First-principles data

r2SCAN+rVV10//rev-vdW-DF2 gives F–H bond scission in adsorbed HF on Mo(110) with a F precoverage of 7.1 × 10^14 cm⁻² (surface cell area 1.12 nm²) (remark: the same calculation in rev-vdW-DF2 missed its lab check on clean surfaces' barriers; the layer rearranges into a higher form than its reference, and a lower one may exist) a reverse E_a relative to isolated adsorbed products of 1.82 eV. r2SCAN predicts that an O atom (bonded to 3 Ga; 3.16 Å from the defect) at an O vacancy holding two H (charge +2; as one H on metal and a hydroxyl; the missing O was bonded to 4 Ga; nearest metals Ga at 1.8 Å, Ga at 2.1 Å, Ga at 2.2 Å, Ga at 2.4 Å and Ga at 3.3 Å) in amorphous form of Ga2O3 (remark: not checked against measurements; a learned potential made the glass; without the cell's charged background, about 0.2 eV higher per unit of positive charge; with the core hole its sign may differ) has an initial-state O 1s binding energy relative to the average for oxygen in the defect-free film of 0.30 eV and a defect-induced initial-state shift in the O 1s binding energy of the same atom of 0.17 eV. HISS gives a selenium dopant on an oxygen site (Se_O) in monoclinic hafnium oxide (No. 14) (on O bonded to 4 Hf at 2.20 Å on average, magnetization 1 μB per cell at charge +5 and 0 μB per cell at charge +4) (remark: it has rearranged away from the named sites; one charge is never the lowest (negative U); an unsure charge correction; such values missed their lab check) a PL FWHM (0 K, electron capture, initial charge +5) of 0.51 eV. HSE06 gives hydrogen interstitial defect in amorphous In-Ga-Zn oxide of metal composition In:Ga:Zn = 2:3:1 (average of 3 sites where the hydroxyl oxygen has 1 In and 2 Ga neighbors) (remark: a learned potential made the glass; not checked against measurements) a lowest single-hop barrier, charge +1, proton hopping to another O of 0.49 eV. PBE0-D3(BJ)//ωB97X-D3(BJ) predicts that the gas-phase dissociative electron attachment e⁻ + GaMe(OH2) → Ga(OH2)⁻ (as loosely held pieces) + CH3 (remark: not checked against measurements) has a minimum energy thermochemically required for the reaction at 0 K of 2.06 eV. ωB97M-V/SMD//B3LYP-D4 gives the fourth intermediate in the aqueous cleavage of the Si-N bond of Si(NH2)2F-NHSiH3 (a cluster model of silicon nitride) by acid hydrolysis with H3O⁺ (2 further explicit waters, etchant at 1 mol/L, associative path; at this point: adduct) a Wiberg bond index of the Si–N bond to the leaving group of 0.44, an IAO atomic charge at the Si centre of 1.82 e and an IAO charge on the leaving N of -0.93 e. r2SCAN-D4//ωB97X-D3(BJ) gives the gas-phase electron-impact dissociative ionization e + InCl2(NH3) → InCl2⁺ + NH3 + 2e (remark: not checked against measurements) a minimum energy thermochemically required for the reaction at 0 K of 9.15 eV. LAK + Landauer transport gives O at the Σ5 (210)[001] symmetric tilt grain boundary in fcc Ir (interstitial, 3.03 solute atoms per nm²) (remark: the same calculation in r2SCAN missed its lab check on pure metals' clean boundaries; the solute changed the boundary's structure) a ΔRA relative to the clean boundary of 0.227 fΩ m², a RA of 0.714 fΩ m², an average probability of electron reflection of 59.0 % and a Landauer conductance per unit cross-sectional area of 0.8266 ×10¹⁵ S/m². r2SCAN predicts that an O atom (bonded to 3 Ga and 1 Zn; to 2 Ga and 1 Zn without the defect; 2.72 Å from the defect) at an O vacancy holding one H (charge -1; as H on metal; the missing O was bonded to 2 Ga and 2 Zn; nearest metals Zn at 1.9 Å, Ga at 2.1 Å, Ga at 2.1 Å, Zn at 2.2 Å and Zn at 3.2 Å) in amorphous Ga-Zn oxide (Ga:Zn = 1:1) (remark: not checked against measurements; a learned potential made the glass; metals trap two of the electrons, and in HSE06 such forms are almost never as stable as charge +1; without the cell's charged background, about 0.2 eV higher per unit of positive charge; with the core hole its sign may differ) has an initial-state O 1s binding energy relative to the average for oxygen in the defect-free film of 0.42 eV and a defect-induced initial-state shift in the O 1s binding energy of the same atom of 0.34 eV. rev-vdW-DF2 predicts that transfer of the cyclo-CCHCHCHCH ligand from the Ru adatom of Ru(cyclo-CCHCHCHCH)* to the Ru(0001) surface (remark: this method puts whole depositions too far uphill) has an energy of reaction with all species adsorbed separately of 0.45 eV. PBE0-D3(BJ)/SMD//B3LYP-D4 predicts that wet-chemical Ge-H bond oxidation by aqueous H2O2 in a GeH(SiH3)2-H cluster representing SiGe (extra explicit H2O: 3, etchant: 1 mol/L, mechanism: one-step oxidation) (remark: this method missed its lab check; B3LYP-D4 and ωB97M-V disagree, so the saddle may be misplaced; ωB97M-V's barriers for Ge and SiGe are far above those from measured etch rates) has a ΔG‡(25 °C, largest rise from reactants or any earlier minimum) of 126.6 kJ mol⁻¹ and a base-10 logarithm of the per-bond Eyring rate in s⁻¹ at 25 °C and an etchant concentration of 1 mol L⁻¹ of -9.4. r2SCAN predicts that the I2 basal stacking fault on (0001) in an hcp Ru0.667Mo0.333 random solid solution (solute atoms not allowed to segregate) (remark: rough) has a fault-normal expansion of 0.04 Å. ωB97M-V/SMD//B3LYP-D4 gives the breaking of the Si-C bond in a cluster model of SiC or SiCO, Si(OH)3-CH(SiH3)2, through acid hydrolysis with H3O⁺ in water (3 extra explicit H2O, [etchant] = 1 M, dissociative mechanism) (remark: this method missed its lab check; probably too high, as the hydronium must stay beside the bond) a G(reactant complex) − G(separated reactants) at 25 °C of 30.1 kJ mol⁻¹, a ΔG(TS1) vs. separated reactants (H transfer, 25 °C) of 178.1 kJ mol⁻¹, a Gibbs free energy of the first intermediate (bond intact) relative to the separated reactants at 25 °C of 154.5 kJ mol⁻¹, a Gibbs energy of the second transition state relative to the separated reactants (Si-C breaks, 25 °C) of 162.9 kJ/mol, a ΔG(INT2) vs. separated reactants (bond broken, site left vacant, 25 °C) of 127.4 kJ mol⁻¹ and a free energy of the product complex with respect to the isolated reactants at 25 °C of -41.5 kJ mol⁻¹. r2SCAN+rVV10 predicts that Lu-doped wurtzite Ga0.75Sc0.25N with Lu on 2.08% of cation sites (zero pressure, one Ga35Sc12LuN48 SQS) has an effective coordination number of Ga of 4.0, a mean bond length at Ga sites of 1.957 Å, an effective coordination number of Sc of 4.0, a mean bond length at Sc sites of 2.076 Å, an effective coordination number of Lu of 4.0 and a mean bond length at Lu sites of 2.144 Å. r2SCAN-D4/SMD//B3LYP-D4 gives the scission of the germanium–oxygen bond in Ge(OH)3-OSiH3 (a molecular model for the oxide of SiGe) by HF in water (microsolvated by 3 extra waters, 1 mol/L etchant, associative route) (remark: this method missed its lab check) a G(reactant complex) − G(separated reactants) at 25 °C of 13.9 kJ mol⁻¹, a ΔG‡(TS1) relative to separated reactants (Ge–F formation + 2 H transfers, 25 °C) of 25.1 kJ mol⁻¹, a relative free energy ΔG of the adduct IM1 at 25 °C (separated reactants taken as zero) of 8.5 kJ mol⁻¹, a Gibbs free energy change from the separated reactants to the second intermediate, an adduct, at 25 °C of 14.9 kJ mol⁻¹, a free energy of the third transition state (Ge-O bond breaking) with respect to the isolated reactants at 25 °C of 25.2 kJ mol⁻¹ and a free energy of the product complex with respect to the isolated reactants at 25 °C of 18.6 kJ mol⁻¹. PBE0-D3(BJ)//ωB97X-D3(BJ) predicts that H atom loss from gaseous BH(OH)2 to form B(OH)2 (remark: not checked against measurements) has a ΔE_diss(0 K) of 4.33 eV.